Task: estimate the r2SCAN with a full core hole result for an O atom (neighbours Ga at 1.82 Å (which has 4 O), Zn at 1.95 Å (4 O), Ga at 2.01 Å (4 O); 2.88 Å from the defect) at an O vacancy (charge 0; the missing O was bonded to 3 Ga; nearest metals Ga at 1.5 Å, Ga at 1.5 Å, Ga at 2.0 Å, Ga at 3.2 Å and Zn at 3.3 Å) in non-crystalline Ga-Zn oxide of metal composition Ga:Zn = 5:1 (remark: such values missed their lab check; a learned potential made the glass).
Answer: O K-edge XAS onset shift vs. the same atom in the defect-free structure -1.04 eV and shift in the center of gravity of the O K-edge absorption relative to the same atom without the defect -0.20 eV

Q: What does HSE06-D3(BJ)//r2SCAN+rVV10 give for the etch step *In + *OH + HBr(g) → *In-Br + H2O(g) (HBr turning OH into H2O, with its Br going to In; once the site has reacted with 1 HBr) on amorphous InGaZnO$_{4}$ with an unpassivated surface (1.16 nm² cell) (remark: not checked against measurements; one patch of a glass that a learned potential made; other bonds change too; the path doesn't form the gaseous product; the reference surface relaxed to a lower form)?
A: The energy barrier of the back reaction from the adsorbed products is 1.43 eV.

Q: What does CCSD(T)//ωB97X-D3(BJ) give for the gas-phase dissociative electron attachment e⁻ + ZnHPh → ZnPh + H⁻ (remark: not checked against measurements)?
A: The reaction threshold energy from thermochemistry at 0 K is 2.68 eV.

Q: What does PBE0-D3(BJ)/SMD//B3LYP-D4 give for the aqueous cleavage of the Sn-O bond of Sn(OH)3-OGa(OH)2(H2O) (a cluster model of an oxide of In, Ga, Zn or Sn, such as IGZO or ITO) by water (3 further explicit waters, in pure water, hydrolysis) (remark: this method missed its lab check; includes the metal's uptake of water; the metal may hold too few waters; forms with a further bridge, which can be much lower, were left out)?
A: The Gibbs free energy change from the separated reactants to the product complex at 25 °C is -48.8 kJ mol⁻¹.